Within r2SCAN, the (001) surface plane of tantalum cobalt phosphide Ta4CoP [P4/mcc] (terminated by a half-occupied layer of CoP over 4 Ta) is found to have a surface energy σ of 2.7 J/m2.
Within r²SCAN+rVV10, the (100) surface of KCdCl3 [Pnma] (ending in Cl over K) is found to have a surface energy σ of 0.3 J/m2.
Within r2SCAN, the (10-11) surface plane of silver fluoride Ag3F4 [P6_3/m] (terminated by AgF2 over Ag) is found to have a surface energy σ of 0.3 J/m2.
Within r2SCAN, the (001) surface of Mn3Si [Pmmn] (ending in Mn over Si) is found to have a surface energy σ of 1.7 J/m2.